According to HSE03, Cu2CoRu (#123) has a density of states within about 0.4 eV of the Fermi energy of 0.511 states/eV per atom, a DOS spin polarization near EF of 0.64 % and a highest spin magnetic moment among all atomic sites of 2.255 Bohr magnetons.

According to PBEsol, a (100)-oriented Fe2Nd2O3Se2 surface (#139) (3.9 Å film) has an average nearest-neighbor distance ⟨dNN⟩ of 2.208 Å, a slab thickness d between the centres of the outermost atoms of 4.085 Å and a closest atom–atom distance of 2.008 Å.